Simulation summary

Q: What does SG4 give for a neutral vacant Cu site in AgCuAl3 (I4mm) (45-atom cell, from the pure elements) (remark: doubtful: it includes the strain energy of another functional's geometry)?
A: The energy of formation is 0.84 eV.

Q: What does r2SCAN give for neutral antisite La on the Sc sublattice (next to 12 Al, 3 La and 1 Sc) in LaSc3Al8 (P3m1) (36-atom cell)?
A: The average outward displacement of the defect's nearest neighbors is 0.040 Å and the largest displacement of a host atom is 0.086 Å.

Task: estimate the mBEEF result for a neutral vacant Zr site (next to 4 Mg and 8 Zr) in MgZr3 (P4/mmm) (36-atom cell, Mg-rich) (remark: doubtful: it includes the strain energy of another functional's geometry).
Answer: energy of formation 1.96 eV

Q: What does MVS give for Zr substituting for Hf in Hf2V3Rh (R-3m) (1 in 8) (remark: doubtful: the average over energy may be far from the value at the Fermi level itself, and can even change the other way)?
A: The electronic DOS in a window of about ±0.4 eV centered on the Fermi energy is 0.751 states/eV per atom.

Q: What does r2SCAN give for the Tl2Cu2HfSe4(010) surface (C2/m) (5.8 Å film)?
A: The calculated smallest valence-to-conduction band gap at the same k-point is 0.930 eV.

Task: estimate the PBEsol result for Si at the In position in tetragonal silver indium selenide (1 in 10) (remark: doubtful).
Answer: ΔE_sub 1.19 eV

Task: estimate the r2SCAN+SOC result for the LaRhPdSbAs(100) surface (P4/nmm) (4.5 Å film).
Answer: electronic DOS in a window of about ±0.2 eV centered on the Fermi energy 0.479 states/eV per atom

Task: estimate the HSE06 result for Al at the Ga position (next to 1 Ga, 1 S and 2 Te) in a sheet of Ga3TeSeS (8.33% Al) (remark: doubtful).
Answer: conduction band minimum below the vacuum level 3.47 eV

Task: estimate the HISS result for the BeAg2SnS4(100) surface (I-4) (14.1 Å film) (remark: doubtful: it includes the strain energy of another functional's geometry).
Answer: E_surf 0.82 J m-2

Q: What does r2SCAN+rVV10 give for the (100) surface of Sc3NiC4 (Immm) (3.4 Å film)?
A: The E_surf is 2.20 J m-2.

Q: What does PBEsol give for V3B3C (Cmcm)?
A: The volume is 8.4 Å³/atom.

Task: estimate the HSE06 result for Br at the Cl position in Fr2NaTlCl6 (Fm-3m) (16.7% Br).
Answer: unit-cell edge length a 10.94 Å, doped-site bond distance d_avg, averaged over the 2 nearest neighbours 2.859 Å and change in average atomic volume 2.914 %

Q: What does MACE-MPA-0 (machine-learned potential) give for the MoRh4Pt4(100) surface (I4/mmm) (12.2 Å film)?
A: The E_surf is 2.24 J m-2.

Task: estimate the HSE06 result for the RaAg2SnS4(010) surface (I222) (10.8 Å film).
Answer: conduction band minimum below the vacuum level 3.79 eV

Q: What does HSE06 give for the CaYCu2Ge2(11-20) surface (P-3m1) (8.4 Å film)?
A: The work function Φ is 4.00 eV.

Q: What does PBEsol give for YNi4ZnSn2 (R-3m)?
A: The electronic DOS in a window of about ±0.2 eV centered on the Fermi energy is 0.577 states/eV per atom, the Voigt–Reuss–Hill shear modulus is 41.33 GPa, the E_VRH is 111.2 GPa, the elastic stiffness constant C11 is 209.1 GPa, the elastic stiffness constant C12 is 124.1 GPa and the elastic stiffness constant C13 is 83.64 GPa.

Task: estimate the r2SCAN result for the (101) surface of Hf3Zn2 (P4/mmm) (12.7 Å film).
Answer: average nearest-neighbor distance ⟨dNN⟩ 2.838 Å, slab thickness between the outermost nuclei 12.44 Å and shortest interatomic distance d_min 2.764 Å

Q: What does r2SCAN give for a neutral P-on-As antisite (site 2 of 3) in Ta3Nb5As3P5 (Cm) (32-atom cell, from the pure elements)?
A: The energy of formation is -0.59 eV.

Task: estimate the r2SCAN result for Rh3NiAl6 (P3m1).
Answer: unit-cell edge length a 4.119 Å, c 10.14 Å, ρ_calc 5.902 g cm⁻³, average nearest-neighbor distance ⟨dNN⟩ 2.488 Å and shortest interatomic distance d_min 2.458 Å

Task: estimate the HSE06 result for Pt2NiCuAl6 (Cm).
Answer: calculated VBM–CBM gap 0.00 eV

Task: estimate the PBEsol result for the PbSn2Te3(100) surface (Immm) (11.2 Å film) (remark: doubtful).
Answer: work function Φ 4.31 eV

Q: What does LDA give for Cs4BeAsP (R3m)?
A: The E_form is -0.44 eV per atom.

Task: estimate the TASK result for Ga2AlAsSb2 (P1).
Answer: calculated VBM–CBM gap 1.08 eV

Q: What does MACE-MPA-0 (machine-learned potential) give for In3Al3As2Sb4 (Cm)?
A: The E_form is -0.16 eV per atom.